{"compound": "Zr-Nb-Pd compound Zr4NbPd3", "space_group": "P4/mmm, tetragonal", "system": "(110)-oriented surface, 7.2 Å film", "method": "HSEsol", "remark": "doubtful: it includes the strain energy of another functional's geometry", "surface energy per unit area [J m⁻²]": 1.87}
{"compound": "Y3MoO6", "space_group": "R-3", "system": "Ti substituting for Y, 16.7% Ti", "method": "DFT (PBEsol)", "remark": "doubtful: this method may have relaxed the cell to another structure than the given one", "theoretical largest gap near EF [eV]": 2.048, "theoretical gap between the highest occupied and lowest unoccupied levels [eV]": 0.050}
{"compound": "hafnium titanium carbide (HfTiC2)", "system": "thin film exposing the (100) face, about 10 Å thick ({110} on the underlying cubic axes), with Cr for the outermost Ti", "method": "DFT (r2SCAN)", "density of states N(E) averaged over approximately EF ± 0.2 eV [states/eV per atom]": 0.254, "near-EF spin polarization [%]": 41.79, "highest spin moment of any atom [Bohr magnetons]": 2.484}
{"compound": "NpOSe", "space_group": "P4/nmm", "system": "As substituting for Se, 1 in 8", "method": "MS-PBEl", "remark": "doubtful: it includes the strain energy of another functional's geometry", "energy of substitution [eV]": 0.97}
{"compound": "Sr2V2O7", "space_group": "C2/m", "method": "DFT (PBEsol)", "directional harmonic mean hole mass ⟨1/mh*⟩⁻¹ [mₑ]": 2.819, "shear modulus (VRH average) [GPa]": 23.64, "Young's modulus (Voigt–Reuss–Hill average) [GPa]": 63.17, "VRH Poisson's ratio": 0.336, "polycrystalline longitudinal sound velocity [km s⁻¹]": 5.144}
{"compound": "Mg2FeRh4Ge", "space_group": "P4/mmm", "system": "neutral Rh-on-Mg antisite (site 2 of 2), 32-atom cell", "method": "EV93", "density of states N(E) averaged over approximately EF ± 0.4 eV [states/eV per atom]": 0.447, "near-EF spin polarization [%]": -17.31, "total spin magnetic moment of the cell [Bohr magnetons]": 19.72, "highest spin moment of any atom [Bohr magnetons]": 3.332}
{"compound": "platinum nickel silicide (Pt6Ni5Si)", "space_group": "Cmmm, orthorhombic", "method": "PET-OMat-S (machine-learned potential)", "lowest optical phonon frequency at Γ (imaginary shown as negative) [1/cm]": 67.14}
{"compound": "Y5Bi4S", "space_group": "I4/m", "system": "neutral S-on-Bi antisite, 30-atom cell", "method": "DFT (r2SCAN)", "mean outward NN displacement Δr around the defect [angstrom]": -0.168, "largest displacement of a host atom [angstrom]": 0.298}
{"compound": "BiSbSeTe2", "space_group": "Cm, monoclinic", "system": "freestanding sheet, 1 layer", "method": "PBE0@PBE", "remark": "doubtful", "IP [eV]": 6.07}
{"compound": "Mg-Pd-Al compound MgPd5Al4", "space_group": "P4/mmm, tetragonal", "system": "(110)-oriented surface, 6.4 Å film", "method": "r2SCAN+D3(BJ)", "surface energy per unit area [J m⁻²]": 1.69}
{"compound": "lanthanum copper aluminum silicide (La3CuAl3Si2)", "space_group": "P31m, trigonal", "system": "neutral V_{Al}, 27-atom cell", "method": "DFT (r2SCAN)", "mean outward NN displacement Δr around the defect [angstrom]": 0.184, "largest displacement of a host atom [angstrom]": 0.294}
{"compound": "sodium lithium telluride (NaLiTe)", "space_group": "Pnma, orthorhombic", "system": "(001)-oriented surface, 8.3 Å film", "method": "DFT (PBEsol)", "EA [eV]": 1.91}
{"compound": "Ta-W-Mo compound Ta2W3Mo2", "space_group": "C2/m, monoclinic", "system": "Hf_{Ta}, 1 in 8", "method": "vdW-DF3-opt1", "remark": "doubtful: it includes the strain energy of another functional's geometry", "energy of substitution [eV]": 0.57}
{"compound": "Hf3MoC2Si2", "space_group": "P3m1, trigonal", "system": "neutral V_{Hf} (site 3 of 3), 32-atom cell", "method": "SOGGA", "density of states N(E) averaged over approximately EF ± 0.4 eV [states/eV per atom]": 0.399}
{"compound": "CuGeO3 (copper germanate)", "system": "neutral V_{Cu} in a sheet, 30-atom cell", "method": "DFT (PBEsol)", "remark": "not the ground state; doubtful", "IP [eV]": 6.80}
{"compound": "tantalum vanadium germanide (Ta9VGe6)", "space_group": "Amm2, orthorhombic", "system": "neutral Ta_{Ge} (site 1 of 4), 32-atom cell, from the pure elements", "method": "hybrid DFT (HSE06)", "remark": "doubtful: it includes the strain energy of another functional's geometry", "formation energy [eV]": 2.40}
{"compound": "V7Ir", "space_group": "I4/mmm", "system": "neutral V-on-Ir antisite, 32-atom cell, V-rich", "method": "DFT (r2SCAN)", "formation energy [eV]": -0.07}
{"compound": "Zr-Ru-Ni-Ga compound Zr3Ru2NiGa3", "space_group": "P-62m, hexagonal", "system": "(10-10)-oriented surface, 18.4 Å film", "method": "DFT (r2SCAN)", "mean nearest-neighbor separation [angstrom]": 2.600, "distance between the top and bottom atomic planes of the slab [angstrom]": 16.86, "minimum interatomic distance [angstrom]": 2.470}
{"compound": "Ca-Mg-Zn compound Ca2MgZn3", "space_group": "R-3m, rhombohedral", "system": "neutral Ca_{i}, 24-atom cell", "method": "DFT (PBEsol)", "density of states N(E) averaged over approximately EF ± 0.4 eV [states/eV per atom]": 0.528}
{"compound": "Zr2Ti4VN7", "space_group": "Imm2", "system": "C substituting for N (site 2 of 7), 7.14% C", "method": "DFT (r2SCAN)", "cell length a [angstrom]": 3.064, "unit-cell parameter b [angstrom]": 4.360, "c lattice constant [angstrom]": 21.45, "doped-site bond distance d_avg, averaged over the 6 nearest neighbours [angstrom]": 2.161, "relative change in volume per atom [%]": 0.555}
{"compound": "Mo2S2SeTe", "space_group": "P3m1", "system": "neutral S vacancy (site 2 of 2), 24-atom cell, from the pure elements", "method": "r2SCAN+D3(BJ)", "formation energy [eV]": 3.74}
{"compound": "magnesium zinc oxide (Mg7ZnO8)", "space_group": "P4/mmm, tetragonal", "system": "Ag_{Mg} (site 4 of 4), 1 in 28", "method": "DFT (r2SCAN)", "total spin magnetic moment of the cell [Bohr magnetons]": 1, "highest spin moment of any atom [Bohr magnetons]": 0.423}
{"compound": "nickel germanide (Ni3Ge)", "space_group": "P63/mmc, hexagonal", "system": "neutral Ge_{Ni}, 24-atom cell", "method": "HSEsol", "density of states N(E) averaged over approximately EF ± 0.4 eV [states/eV per atom]": 0.370}
{"compound": "TaNbCN", "space_group": "P63mc, hexagonal", "system": "neutral V_{N}, 32-atom cell, from the pure elements", "method": "PET-MAD-S 1.6 (machine-learned potential)", "formation energy [eV]": 2.68}
{"compound": "V2ZnN", "space_group": "R-3m", "method": "PBEsol+DMFT", "highest long-lived on-site d-electron moment in the paramagnetic (PM) phase [Bohr magnetons]": 0.228, "maximum short-time (τ = 0) d-shell moment [Bohr magnetons]": 1.867}
{"compound": "YNbSi", "space_group": "I4/mmm", "system": "(100) surface, 5.9 Å film", "method": "DFT (r2SCAN)", "mean nearest-neighbor separation [angstrom]": 2.766, "distance between the top and bottom atomic planes of the slab [angstrom]": 4.051, "minimum interatomic distance [angstrom]": 2.650}
{"compound": "La-Rh-Ga compound LaRhGa", "space_group": "P4/nmm, tetragonal", "system": "Zn_{Ga}, 1 in 8", "method": "DFT (r2SCAN)", "cell length a [angstrom]": 4.356, "c lattice constant [angstrom]": 7.127, "doped-site bond distance d_avg, averaged over the 4 nearest neighbours [angstrom]": 2.590, "relative change in volume per atom [%]": 0.117}
{"compound": "Ir-Rh compound Ir2Rh", "space_group": "I41/amd, tetragonal", "system": "(001)-oriented surface, 22.9 Å film", "method": "PET-MAD-S 1.6 (machine-learned potential)", "surface energy per unit area [J m⁻²]": 2.78}
{"compound": "Ta-Re compound Ta2Re5", "space_group": "C2/m, monoclinic", "method": "PET-OMAD-S (machine-learned potential)", "enthalpy of formation [eV/atom]": -0.04}
{"compound": "Ta-Mo compound Ta3Mo2", "space_group": "I4/mmm, tetragonal", "system": "(110)-oriented surface, 9.1 Å film", "method": "hybrid DFT (HSE06)", "theoretical band gap [eV]": 0.00}
{"compound": "La-Zn-In compound La3ZnIn2", "space_group": "P-3m1, trigonal", "system": "(11-20)-oriented surface, 8.1 Å film", "method": "DFT (LDA)", "remark": "doubtful: it includes the strain energy of another functional's geometry", "surface energy per unit area [J m⁻²]": 0.92}
{"compound": "Ru-Pt-Ni-Al compound RuPt2Ni2Al5", "space_group": "P4mm, tetragonal", "method": "DFT (PBEsol)", "volume [A^3/atom]": 13.1}